Calculated properties

trigonal SrGe2, neutral Sr vacancy defect, 27-atom cell, Sr-rich | GGA-PBE | defect formation energy: 2.5 eV
trigonal SnGe2Se2Te [#156], (11-20) surface plane, 6.2 Å film | optB88-vdW | calculated band gap: 0.7 eV
rhombohedral ordered In0.5Ga0.5Se [#160], Zn replacing Ga, 1 in 7 | PET-OMat-S+D3(BJ) (machine-learned potential) | substitution energy: 0.3 eV
Bi2Te2Se [R-3m], sheet, 3 layers | r2SCAN+D3(BJ) | ionization energy: 5.1 eV
YAl2 [Fd-3m], Sn substituting for Al, 1 in 16 | LDA | density of states within about 0.4 eV of the Fermi level: 0.469 states/eV per atom
HfSiC2 [P3m1], Al substituting for Si (site 1 of 2), 1 in 8 | r²SCAN | substitution energy: 1.0 eV
MnNiTe2 [R-3m], (11-20) surface, 5.7 Å film | GGA-PBEsol | net moment: 0.9 μB/atom
trigonal Mg5ZnO6 [#157] | GGA-PBEsol | lattice constant a: 5.680 Å | lattice constant c: 5.091 Å | density: 3.302 g/cm³ | mean distance to the nearest neighbour: 1.971 Å | mean distance from Mg to its 4 nearest neighbours: 1.975 Å
tetragonal NbZrO4 [#115], F replacing O (next to 2 Zr), 1 in 16 | SevenNet-l3i5 (machine-learned potential) | substitution energy: 0.2 eV
orthorhombic Cs2PbSnI4Br2 [#47] | SevenNet-l3i5 (machine-learned potential) | volume: 48 Å³/atom
monoclinic GaAl5 [#12], (100) surface plane, 12.1 Å film | GGA-PBEsol | mean distance to the nearest neighbour: 2.795 Å | distance between the film's outermost nuclei: 10.15 Å | shortest distance between two atoms: 2.788 Å
alpha-SnO, two-dimensional (2D) nanosheet, 3 layers | LDA | ionization energy: 4.3 eV; vs experiment: SnO (P4/nmm): ionisation energy = 4.65 eV (film, p-type, measured in air, photoelectron spectroscopy in air)
monoclinic ordered AlP0.75As0.25 [#6] | GGA-PBEsol | calculated widest gap near the Fermi level: 1.614 eV | calculated gap between filled and empty levels: 1.614 eV
tetragonal Cs2SnBr2I4 [#139], (101) surface plane, 13.6 Å film | vdW-DF2 (remark: doubtful: it includes the strain energy of another functional's geometry) | surface energy: 0.2 J/m2
WC-type TaN, (11-20) surface plane, 5.9 Å film | GGA-PBE | surface energy: 3.0 J/m2
hexagonal Ti4InAlC2 [#187], B replacing C, 1 in 8 | PET-MAD-S 1.6 (machine-learned potential) | substitution energy: 1.6 eV
Mg4CdCuO6 [P2/m], N substituting for O (site 1 of 4), 8.33% N | LDA | largest spin moment on one atom: 0.631 μB
monoclinic In2Sc2GaAlN6 [#8] | GGA-PBE | volume: 14 Å³/atom
Cd3Zn3S5Te [P3m1], Al substituting for Zn (site 1 of 3), 1 in 9 | GGA-PBEsol | calculated gap between filled and empty levels: 0.000 eV
orthorhombic HfIrSi2 [#31] | GGA-PBEsol (remark: doubtful: it includes the strain energy of another functional's geometry) | energy of formation: -0.7 eV/atom
orthorhombic Ti3Nb2N5 [#71] | GGA-PBE (remark: doubtful: it includes the strain energy of another functional's geometry) | energy of formation: -1.4 eV/atom
monoclinic ordered WS0.5Se1.5 [#10], two-dimensional (2D) nanosheet, 1 layer | rev-vdW-DF2 (remark: doubtful: it includes the strain energy of another functional's geometry) | energy of formation: -0.6 eV/atom
monoclinic Ti2Mo3 [#12], (100) surface plane, 12.7 Å film | LDA | work function: 3.7 eV
zinc-blende InP, (110) surface plane, 10.4 Å film | GGA-PBE | calculated smallest direct gap: 1.167 eV; vs experiment: bulk InP (zinc blende, F-43m): band gap = 1.34 eV (300 K)
orthorhombic Pb2ZrTiO6 [#38] | MACE-MPA-0+D3(BJ) (machine-learned potential) | volume: 14 Å³/atom
K2PdCl4 [P4/mmm] | GGA-PBEsol | density: 2.714 g/cm³ | mean distance to the nearest neighbour: 2.555 Å | lattice constant a: 6.985 Å | lattice constant c: 4.093 Å | mean distance from Cl to its nearest neighbour: 2.292 Å; vs experiment: density = 2.67 g/cm³ (flotation), a = 7.075, c = 4.112 Å (single crystal, X-ray diffraction)
orthorhombic CsAuO [#63], (100) surface plane, 5.8 Å film | GGA-PBE | ionization energy: 2.7 eV
Hf3Co3Ge2Si [P-6] | GGA-PBEsol | density: 11.30 g/cm³ | mean distance to the nearest neighbour: 2.490 Å | lattice constant a: 6.262 Å | lattice constant c: 3.832 Å | mean distance from Hf to its 15 nearest neighbours: 2.932 Å
Hf2ZrTi2N5 [Imm2] | SevenNet-l3i5 (machine-learned potential) | energy of formation: -1.7 eV/atom
MgSiAs2 [Pna21] | GGA-PBE | lattice constant a: 6.921 Å | lattice constant b: 8.381 Å | lattice constant c: 6.668 Å | density: 3.472 g/cm³ | mean distance to the nearest neighbour: 2.434 Å | shortest distance between two atoms: 2.366 Å
tetragonal MnNiAl2 [#123], (110) surface plane, 3.9 Å film | LDA | surface energy: 2.1 J/m2
rhombohedral InSbSeTe2 [#160] | PBE+D3(BJ) | volume: 29 Å³/atom